Simulation summary

| Formula | Symmetry | System | Theory | Remark | Ground-state charge of the core-segregated defect with EF at the middle of the band gap [e] | Most stable charge state in the bulk with the Fermi level at mid-gap [e] | Charge transition level ε(+2/0) at the dislocation core, relative to the bulk VBM [eV] | Charge transition level ε(+2/+1) in the bulk, relative to the VBM [eV] | Charge transition level ε(+1/0) in the bulk, relative to the VBM [eV] |
|---|---|---|---|---|---|---|---|---|---|
| cubic gallium monoarsenide (GaAs) | F-43m | As substituting for Ga at the As-core 60° perfect dislocation, Burgers vector 1/2⟨110⟩, line along ⟨110⟩, glide plane (111), core structure: glide set, with a 5/7 ring and a single period, one defect per 16.0 Å of line | HSE06 on r2SCAN geometries | not checked against measurements | 0.00 | 1 | 0.60 | 0.50 | 0.86 |